Simulation summary

When Ce4Pu3O12 [P-1] is calculated with DFT-HSE06, the calculated smallest direct gap is 0.60 eV.
When BaLuCo4O7 [Cc] is calculated with DFT-HSE06, the calculated smallest direct gap is 2.10 eV.
When Rb2GdTmO4 [P-3m1] is calculated with DFT-HSE06 (remark: 4f levels left out), the calculated smallest direct gap is 5.22 eV.
We ran r²SCAN+rVV10 on Ba2CaSnS4 [P2/m] and found that its calculated smallest direct gap is 2.12 eV and its calculated band gap with SOC is 1.61 eV.
When Li3Sc(BO3)2 [P21/c] is calculated with GW (G₀W₀@r²SCAN), the calculated smallest direct gap is 8.45 eV, the QP renormalization factor Z_VBM is 0.79 and the quasiparticle renormalization factor Z at the CBM is 0.80.
When PbLa3O6 [R-3] is calculated with DFT-HSE06, the calculated smallest direct gap is 3.09 eV, the calculated band gap with SOC is 2.93 eV and the calculated minimum vertical band gap in the presence of SOC is 3.10 eV.
When Ca3Rh(CN)3 [P63/m] is calculated with DFT-HSE06, the calculated smallest direct gap is 1.68 eV and the calculated band gap with SOC is 1.29 eV.
We ran DFT-HSE06 on CsAgBr6 [P-1] and found that its calculated smallest direct gap is 1.03 eV and its calculated band gap with SOC is 0.85 eV.
When CuHPO3·2H2O [P212121] is calculated with DFT-HSE06, the calculated smallest direct gap is 4.39 eV.
When C18H24N10O12Zn [P-1] is calculated with DFT-HSE06, the calculated smallest direct gap is 3.97 eV and the calculated band gap with SOC is 3.91 eV.
When Na3Li3CoCl8 [R-3m] is calculated with DFT-HSE06, the calculated smallest direct gap is 4.52 eV.
When C9H13Cl2CuN3 [P-1] is calculated with DFT-HSE06, the calculated smallest direct gap is 3.28 eV.
When FeN [F-43m] is calculated with GW (G₀W₀@HSE06), the calculated smallest direct gap is 2.32 eV, the calculated band gap with SOC is 1.43 eV, the QP renormalization factor Z_VBM is 0.77 and the quasiparticle renormalization factor Z at the CBM is 0.73.
When C16H20Cl2CuN8O6 [P-1] is calculated with DFT-HSE06, the calculated smallest direct gap is 3.48 eV.
We ran DFT-HSE06 on Np2O2S [P-3m1] and found that its calculated smallest direct gap is 2.09 eV.
We ran DFT-HSE06 on RbBa2ReN4 [Pmn21] and found that its calculated smallest direct gap is 3.18 eV, its calculated band gap with SOC is 3.16 eV and its calculated minimum vertical band gap in the presence of SOC is 3.17 eV.